DFT results

We ran r2SCAN meta-GGA on interstitial F next to interstitial F in wurtzite GaN (P63mc) (charge -1, Cs symmetry, local vibrational mode: the highest of 4 found about its light atoms, in a phonon gap) and found that its normalized kinetic energy distribution (KED) weight in the mode for a neighboring N atom 2.29 Å away from the defect's F is 0.53, its fractional contribution to the mode's kinetic energy from the defect fluorine atom whose nearest gallium neighbour is closer is 0.12 and its proportion of the vibrational mode's kinetic energy carried by the defect F with the larger separation from its closest Ga is 0.11.